Simulation summary

[r²SCAN+rVV10 with HSE06 band edges] trigonal SnS2(0001)/rhombohedral Bi2Se3(0001) heterointerface: valence offset (film less substrate) = -1.37 eV, conduction offset (film less substrate) = 0.692 eV
[r²SCAN+rVV10 with HSE06 band edges] tetragonal MoSi2(101) contact on rhombohedral Bi2Se3(0001) (remark: this method failed a lab check: a barrier's change between two metals on one substrate): hole barrier = 0.866 eV
[r²SCAN+rVV10] hexagonal YB2(11-20) grown on cubic BaNbO3(100): work of separation = 2.03 J/m², shortest distance across = 2.22 Å, contact potential = 0.658 eV
[r²SCAN+rVV10] P63/mmc Ta2AlC(0001) on P6/mmm TaB2(0001): work of separation = 6.83 J/m², shortest distance across = 3.00 Å, contact potential = 0.234 eV
[r2SCAN meta-GGA] Ba1 Bi2 O4 [C2/m, #12]: calculated band gap = 3.06 eV
[r²SCAN+rVV10] trigonal ZrTe2(0001) grown on monoclinic BiO2(11-1) (remark: this method failed a lab check: work of separation): work of separation = 0.242 J/m²
[r²SCAN+rVV10] tetragonal AgGaS2(101) grown on cubic GaSb(110): work of separation = 0.716 J/m², shortest distance across = 2.36 Å, interface dipole = 0.328 eV
[r²SCAN+rVV10] P63/mmc Ta2GaC(0001) on P6/mmm TiB2(10-11), fit 3: work of separation = 4.92 J/m², shortest distance across = 2.19 Å, contact potential = 0.422 eV